First-principles data

underdense amorphous InGaZnO<sub>4</sub> of density 5.53 g/cm³, Zn atom (neighbours O at 1.80, 1.82 and 2.12 Å; nearest metal Zn at 2.80 Å; 2.61 Å from the defect) at an O vacancy (charge +1; the missing O was bonded to 2 Ga and 2 Zn; nearest metals Zn at 1.8 Å, Ga at 2.1 Å, Ga at 2.4 Å, Zn at 2.6 Å and Ga at 3.1 Å) by HSE06 on r2SCAN geometries (remark: not checked against measurements; a learned potential made the glass; the isotropic part lacks core polarization; this form is never the stable one in HSE06) => isotropic ⁶⁷Zn hyperfine coupling constant -6.0 MHz, smallest-magnitude principal component of the zinc-67 hyperfine interaction -5.5 MHz, ⁶⁷Zn hyperfine tensor eigenvalue of second-largest magnitude -5.7 MHz, principal ⁶⁷Zn HFCC (largest in magnitude) -6.8 MHz